Within RPBE, Ar at the Σ19 (116)[11̄0] symmetric tilt grain boundary in bcc Mo (solute coverage of one atom per 0.61 nm²) (remark: only its sign in r2SCAN was checked against measurements) is found to have a change in Griffith work of interfacial separation per solute atom (Rice-Wang, negative if embrittling), solute kept at the site where cleavage finds it of -4.42 eV.
Within PBEsol ΔSCF on r2SCAN+rVV10 geometries, a Si atom (bonded to 2 F, and to O of the surface) of intact adsorbed SiF2 on amorphous HfO₂ surface with OH at an areal density of 6.7 nm⁻² (adsorbed at a surface density of 0.84 × 10¹⁴ per cm²) (remark: not checked against measurements; one small patch, and a learned potential made the glass) is found to have a ΔBE(Si 2p3/2) vs. gas-phase SiF₂ (reference Si bonded to 2 F) of -3.55 eV.
Within RPBE//rev-vdW-DF2, the reaction SiCl2F2* → SiClF2* + Cl* on Si-terminated ZrSi2(021) (axes c < a < b) (remark: not checked against measurements) is found to have a ΔrE for separately adsorbed species of -1.02 eV.
Si substituting for Hf near the a-HfO₂/a-SiO₂ interface (0.3 Å into the amorphous HfO2 from interface 2, at a site bonded to 7 O, Fermi level at the VBM of amorphous HfO2, against Si and hcp Hf) was studied in r2SCAN meta-GGA (remark: one site in one model; not checked against measurements), where its formation energy (q = -2) equals 11.45 eV.
the reaction Al(iPr-amd)(CH3)* → Al(CH3)* + iPr-amd* on Al/Cu-terminated θ-CuAl2(101) (iPr-amd: N,N'-diisopropylacetamidinate) was studied in r2SCAN+rVV10//rev-vdW-DF2 (remark: this method puts whole depositions too far uphill), where its ΔrE for separately adsorbed species equals 0.43 eV.
Within r2SCAN+rVV10, a C atom (bonded to 3 H and N; C-N 1.50 Å) of intact adsorbed HNMe2 on AlN(0001) with 0.75 F per top-layer Al atom (adsorbed at a surface density of 1.00 × 10¹⁴ per cm²) (remark: the slab has an unscreened polarization field; a bond of the surface opens) is found to have a length of the shortest carbon–hydrogen bond of 1.08 angstrom, a length of the longest carbon–hydrogen bond of 1.09 angstrom and a vertical offset Δz from the highest non-H atom of the pre-adsorption surface of 1.3 angstrom.
Within transition-state theory on r2SCAN+rVV10, the etch step CHF3(g) → CHF2 (on 1 Al and 1 O) + F (on 1 Al) (CHF3 breaking its C-F bond) on bare (11̄02)-oriented α-Al₂O₃ surface (cell area 1.22 nm²) (remark: not checked against measurements) is found to have a log10 of the rate of passage through the TS in s⁻¹ per free site from the gas-phase reactant at 1 Torr and 250 °C of -4.7, a log10 of the rate of passage through the TS in s⁻¹ per free site from the gas-phase reactant at 1 Torr and 600 °C of -2.2, a log10 k (k in s⁻¹, reaction from the adsorbed state, 25 °C) of -10.5, a log10 k (k in s⁻¹, reaction from the adsorbed state, 250 °C) of -0.6 and a log10 k (k in s⁻¹, reaction from the adsorbed state, 600 °C) of 4.8.
Within rev-vdW-DF2, HCOOH* → HCO* + OH* on ruthenium(101̄5) with a preadsorbed chd layer of 1.2 molecules per nm² (1.69 nm² cell, chd: 1,3-cyclohexadiene) (remark: this method missed its lab check on clean surfaces' barriers; the clean surface's cell may differ in width) is found to have a transition-state destabilisation relative to the clean surface, both energies referenced to the gas (positive = less stable) of 0.18 eV.
Within r2SCAN molecular dynamics, the recoil ejection of F from the surface of F-modified Al(110) (1.1 F nm⁻² added to the bare surface) (outermost F atom with 1 F-Al bond to the surface, recoil along the outward surface normal, 0.90 nm² cell, 0 K) (remark: not checked against measurements; the fragment may still share charge with the slab where its flight was stopped) is found to have an estimated residual outward kinetic energy of F after escape, for a recoil energy of 6.581 eV of 0.03 eV.
Within r2SCAN+rVV10, the etch step (*O)3Si(CF3) + HF(g) + H2O(g) → (*O)3SiF + CHF3(g) + H2O(g) (HF replacing CF3, with H2O as the proton's relay) on α-cristobalite SiO2(101) with 4.9 single silanols per nm² (1.63 nm² cell) (remark: not checked against measurements) is found to have a reaction energy from separated reactants to separated products of -1.81 eV.
One impact of a neutral 15 eV Ar atom on Si(100)-(2×1), with one H on each dimer atom (incident along the normal, aimed at a point 0.1 Å from the middle of the widest gap between the top atoms, on a line that passes 1.91 Å from Si 1.2 Å below the top and 0.15 Å from Si 2.5 Å below the top, slab at 0 K, at the moment of the greatest force on the projectile) was studied in PBEsol on r2SCAN geometries (remark: not checked against measurements; one trajectory, not a mean), where its E_pot − E_pot(slab at rest, projectile at ∞) equals 8.56 eV.
gaseous ZrEtCl (name: chloro(ethyl)zirconium) was studied in binary-encounter-Bethe (BEB) theory on G0W0 levels//ωB97X-D3(BJ) (remark: not checked against measurements; a ground state's spin is unsure), where its total cross section for ionization by electron impact at 50 eV equals 15.8 Å², its total cross section for ionization by electron impact at 70 eV equals 16.1 Å², its total cross section for ionization by electron impact at 100 eV equals 15.2 Å², its total cross section for ionization by electron impact at 200 eV equals 11.6 Å², its total cross section for ionization by electron impact at 500 eV equals 6.61 Å² and its total cross section for ionization by electron impact at 1000 eV equals 3.96 Å².
gaseous Ni(acac) (name: (acetylacetonato)nickel) was studied in binary-encounter-Bethe (BEB) theory on G0W0 levels//ωB97X-D3(BJ) (remark: not checked against measurements), where its peak electron-impact total ionization cross section (TICS) equals 20.5 Å² and its electron impact energy at maximum σ_ion equals 88 eV.
Within HSE06 on r2SCAN geometries, a Ga atom (bonded to 4 O; 2.58 Å from the defect) at an O vacancy holding two H (charge 0; as two H on metals; the missing O was bonded to 2 Ga and 1 Zn; nearest metals Ga at 1.8 Å, Ga at 2.4 Å, Zn at 2.6 Å, Ga at 3.0 Å and Ga at 3.6 Å) in amorphous In-Ga-Zn-O (In:Ga:Zn = 1:4:1) (remark: such values missed their lab check; a learned potential made the glass; includes a lasting rearrangement of the glass) is found to have a ⁷¹Ga quadrupole coupling constant (C_Q) of 18.9 MHz.
Within HSE06-D3(BJ)//r2SCAN+rVV10, the reaction Zr(NMe2)4 → Zr(NMe2)3* + NMe2* (dissociative adsorption) on bare monoclinic ZrO2(-111) (1.33 nm² cell) (remark: r2SCAN+rVV10 missed its lab check on barriers; a higher saddle may lie on the way; a lower path may exist; other bonds change too; the saddle covers only a later part of the step; the saddle covers only part of the step) is found to have an energy barrier in the reverse direction of 0.38 eV.
Within r2SCAN meta-GGA, an O atom (bonded to 3 In and 1 Zn; 3.66 Å from the defect) at interstitial H (charge +1; as a hydroxyl; nearest metals In at 2.6 Å, In at 2.7 Å, In at 2.8 Å, In at 2.9 Å and In at 3.0 Å) in amorphous In-Zn oxide (In:Zn = 5:1) (remark: such values missed their lab check; a learned potential made the glass) is found to have a ¹⁷O quadrupole coupling C_Q (eQV_zz/h) of -2.03 MHz and a ηQ of 0.41.
A Cl atom (bonded to Si; accepting an H bond from O) of intact adsorbed SiH2Cl2 on (0001) face of wurtzite-structure ZnO after hydroxylation, carrying 5.6 OH bridges per nm² (adsorbed at a surface density of 0.92 × 10¹⁴ per cm²) was studied in r2SCAN ΔSCF on r2SCAN+rVV10 geometries (remark: not checked against measurements; the slab has an unscreened polarization field; at best metastable, as a reacted form is lower; a bond of the surface opens), where its Cl 2p3/2 BE shift (reference: Cl attached to Si in SiH₂Cl₂ vapor) equals -4.96 eV, its Cl 2p3/2 binding-energy shift excluding final-state relaxation, relative to Cl bound to Si in gaseous SiH₂Cl₂ equals -3.37 eV and its core-hole screening part of the Cl 2p3/2 CLS relative to Cl bonded to Si in an isolated SiH₂Cl₂ molecule equals -1.59 eV.
the reaction Rh(Me-amd)(CO)₂* → Rh(CH₃NC(CH₃)NCH₂)(CO)₂* + H* on Rh(111) precovered with 7.6 CO per nm² (1.57 nm² cell, Me-amd: N,N'-dimethylacetamidinate) was studied in harmonic transition-state theory on optB88-vdW//rev-vdW-DF2 (remark: the same calculation in rev-vdW-DF2 missed its lab check on clean surfaces' barriers; any barrier to entering the layer is left out; may be too fast, as any rise to the separated fragments isn't counted), where its common logarithm of the reaction probability per surface collision from the gas phase at 300 °C, layer blocking not included equals 0.0.
Within DFT (PBEsol), an In adatom on Ir(100) (remark: the same calculation in r2SCAN+rVV10 missed its lab check on metal adatoms) is found to have an energy of adsorption from the free atom (negative for stable adsorption) of -4.480 eV.
Within rev-vdW-DF2, AlCl₄ on the Al-terminated (101̄1) surface of Ni₂Al₃ (remark: some starts fell apart, so it may be short-lived) is found to have a shortest Al_ads–Al_surf distance of 2.68 angstrom, a shortest adsorbate-to-substrate Cl–Al bond distance of 2.28 angstrom and a largest Al-Cl bond length inside the adsorbate of 2.59 angstrom.
Within harmonic transition-state theory on r2SCAN+rVV10//rev-vdW-DF2, the reaction Ta((CH3)3CN)(N(CH3)2)2(NH2)* → Ta((CH3)3CN)(N(CH3)2)(NH2)* + N(CH3)2* on N-terminated ε-TaN(10-11) (remark: the same calculation in rev-vdW-DF2 missed its lab check on barriers) is found to have a log10(k1/s⁻¹), forward step, T = 200 °C of 9.6, a log10(k1/s⁻¹), forward step, T = 300 °C of 10.4, a log10(k1/s⁻¹), forward step, T = 400 °C of 10.9 and a log10 of the site-normalized backward rate constant in s⁻¹ at unit coverages, 300 °C of -0.3.
An ordered monolayer of the phosphonic acid C8H19O3P (R-PO(OH)2 → RPO3H* + ½ H2, R = octyl) on bare (111)-oriented palladium surface (Γ = 3.81 molecules nm⁻², 1/cell) was studied in rev-vdW-DF2 (remark: this kind of calculation missed its lab check; r2SCAN+rVV10's magnetism here may be an artefact; such changes were mostly too negative; without spin, though the layer may be magnetic), where its work function change upon coating equals -1.20 eV.
Within optB88-vdW on rev-vdW-DF2 geometries, an ordered monolayer of the carboxylic acid C7H6O2 (R-COOH → RCOO* + H*, R = phenyl, H* on a surface anion) on uncoated RuO₂(110) substrate (Γ = 3.4 molecules nm⁻², 2/cell) (remark: not checked against measurements; r2SCAN+rVV10's magnetism here may be an artefact; without spin, though the layer may be magnetic) is found to have a reaction energy per molecule relative to the uncoated surface and gas-phase molecules (negative = favorable) of -2.79 eV.
interstitial Co in amorphous As₂Se₃ (charge state +3, EF at midgap, averaged over the lowest-energy site of each cell) was studied in r2SCAN meta-GGA (remark: not checked against measurements; a learned potential made the glass; charge or spin leaves the guest in some cells; the guest binds to a flaw of the glass in some cells), where its E_sol vs. bulk Co equals 1.73 eV and its solution energy relative to an isolated Co atom equals -2.89 eV.